DFT results

[r2SCAN] In3Pd2 (space group No. 127), (100) slab, 10.9 Å thick film: surface energy per unit area = 0.88 J m⁻²
[optPBE-vdW] BiF3 (space group No. 63), (110) slab, 13.7 Å thick film (remark: doubtful: it includes the strain energy of another functional's geometry): surface energy per unit area = 0.54 J m⁻²
[PBEsol] AlPd2Ba (space group No. 59), (100) slab, 6.5 Å thick film: surface energy per unit area = 1.01 J m⁻²
[HSE06] Nb2CN (space group No. 36), (110) slab, 4.1 Å thick film (remark: doubtful: it includes the strain energy of another functional's geometry): surface energy per unit area = 2.54 J m⁻²
[r²SCAN+SOC] CaSrNF (space group No. 160), (11-20) slab, 7.2 Å thick film: surface energy per unit area = 1.06 J m⁻²
[LDA] Cs3BP2 (space group No. 15), (110) slab, 6.6 Å thick film (remark: doubtful: it includes the strain energy of another functional's geometry): surface energy per unit area = 0.27 J m⁻²
[vdW-DF2] InBNP (space group Cm), (010) surface, 4.5 Å film (remark: doubtful: it includes the strain energy of another functional's geometry): surface energy per unit area = 0.06 J m⁻²
[PET-OMAD-S (machine-learned potential)] TiCaN2 (space group No. 59), (100) slab, 5.4 Å thick film: surface energy per unit area = 1.38 J m⁻²
[r2SCAN] Pd5Se (space group No. 12), (010) slab, 6.5 Å thick film: surface energy per unit area = 1.10 J m⁻²
[r2SCAN] ordered In0.6Al0.4Sb (space group No. 160), (11-20) slab, 6.8 Å thick film: surface energy per unit area = 0.52 J m⁻²
[r²SCAN+SOC] Pd3IrAs8 (space group No. 148), (0001) slab, 6.9 Å thick film (remark: doubtful: it includes the strain energy of another functional's geometry): surface energy per unit area = 1.41 J m⁻²
[Stillinger-Weber (force field)] Cd2ZnSe3 (space group P3m1), (11-20) surface, 10.5 Å film: surface energy per unit area = 0.80 J m⁻²
[r²SCAN+rVV10+SOC] monoclinic ZnAs2, (001) slab, 7.8 Å thick film (remark: doubtful: it includes the strain energy of another functional's geometry): surface energy per unit area = 0.72 J m⁻²
[r2SCAN] TaSrBa2O6 (space group No. 12), (010) slab, 6.0 Å thick film: surface energy per unit area = 0.88 J m⁻²
[r2SCAN] PdAg2 (space group Pnma), (001) surface, 13.6 Å film: surface energy per unit area = 1.15 J m⁻²
[HSE06] ordered PbS0.5Te0.5 (space group No. 12), (001) slab, 21.5 Å thick film: surface energy per unit area = 0.26 J m⁻²
[HSE06] Nb5Ta2 (space group No. 166), (0001) slab, 6.6 Å thick film (remark: doubtful: it includes the strain energy of another functional's geometry): surface energy per unit area = 2.93 J m⁻²
[HSE06] RhCa2 (space group No. 140), (101) slab, 11.5 Å thick film (remark: doubtful: it includes the strain energy of another functional's geometry): surface energy per unit area = 0.70 J m⁻²
[r2SCAN] Sc4PdNi2Zn (space group R-3m), (10-10) surface, 6.5 Å film: surface energy per unit area = 1.54 J m⁻²
[HISS] Cu3Al (space group P3m1), (11-20) surface, 5.3 Å film (remark: doubtful: it includes the strain energy of another functional's geometry): surface energy per unit area = 1.43 J m⁻²
[r2SCAN] PtMo2C (space group No. 164), (10-10) slab, 10.0 Å thick film: surface energy per unit area = 2.07 J m⁻²
[BEEF-vdW] Ti3Ca2O8 (space group No. 12), (110) slab, 10.4 Å thick film (remark: doubtful: it includes the strain energy of another functional's geometry): surface energy per unit area = 0.81 J m⁻²
[PBEsol] IrBa3O6 (space group No. 12), (010) slab, 6.0 Å thick film (remark: not the ground state): surface energy per unit area = 0.60 J m⁻²
[HSE06] CoBaO2 (space group No. 152), (10-10) slab, 6.6 Å thick film: surface energy per unit area = 0.72 J m⁻²